Calculated properties

We ran r²SCAN on SrCu<sub>2</sub>Ge<sub>2</sub> in I4/mmm, no. 139 and found that its lattice vibrational free energy at 50 K is 25 meV/atom, its lattice vibrational free energy at 100 K is 21 meV/atom, its lattice vibrational free energy at 200 K is -1 meV/atom, its lattice vibrational free energy at 298 K is -34 meV/atom, its lattice vibrational free energy at 600 K is -180 meV/atom and its lattice vibrational free energy at 1000 K is -433 meV/atom.

We ran r²SCAN on Mn<sub>2</sub>CoAl in F-43m, no. 216 and found that its lattice vibrational free energy at 50 K is 44 meV/atom, its lattice vibrational free energy at 100 K is 43 meV/atom, its lattice vibrational free energy at 200 K is 32 meV/atom, its lattice vibrational free energy at 298 K is 11 meV/atom, its lattice vibrational free energy at 600 K is -94 meV/atom and its lattice vibrational free energy at 1000 K is -291 meV/atom.

We ran r²SCAN on NiAs-type PtSn in P63/mmc and found that its lattice vibrational free energy at 50 K is 21 meV/atom, its lattice vibrational free energy at 100 K is 14 meV/atom, its lattice vibrational free energy at 200 K is -12 meV/atom, its lattice vibrational free energy at 298 K is -50 meV/atom, its lattice vibrational free energy at 600 K is -211 meV/atom and its lattice vibrational free energy at 1000 K is -484 meV/atom.

When LaCoSi in P4/nmm, no. 129 is calculated with r2SCAN+rVV10, the lattice vibrational free energy at 50 K is 38 meV/atom, the lattice vibrational free energy at 100 K is 35 meV/atom, the lattice vibrational free energy at 200 K is 19 meV/atom, the lattice vibrational free energy at 298 K is -7 meV/atom, the lattice vibrational free energy at 600 K is -128 meV/atom and the lattice vibrational free energy at 1000 K is -347 meV/atom.